DFT results

| crystal | system | functional | remark | Ta 4f XPS binding energy difference (solid vs. Fermi level minus gas-phase TaF5 vs. vacuum level) [eV] | Ta 4f CLS vs. the average BE in the defect-free electrode interior [eV] |
|---|---|---|---|---|---|
| monoclinic HfO2(001) between TaN(001) electrodes | Ta atom (bonded to 2 O at 2.07 to 2.11 Å, 4 N at 2.12 to 2.52 Å and 1 Ta at 2.78 Å; bonded to the added O; in the electrode's outer plane) at O on N's site (in the electrode's outer plane) in a stack | r2SCAN ΔSCF | atoms' shifts narrowly missed their lab check; one small model of the interface; the stack has a lower, rebuilt form | -11.33 | 0.62 |